Computed values

When LuAg8Zn16Ga7S32 (space group I-42m) is calculated with r2SCANh, the magnetic moment per atom is 0.00 μB per atom. We ran r²SCAN on Nb2GeN (space group P6_3/mmc) and found that its magnetic moment per atom is 0.00 μB per atom. We ran r²SCAN on Nb4ReAl3 (space group I4/mcm) and found that its magnetic moment per atom is 0.00 μB per atom. We ran r²SCAN on La4Pt3Te (space group P6_3/mmc) and found that its magnetic moment per atom is 0.00 μB per atom.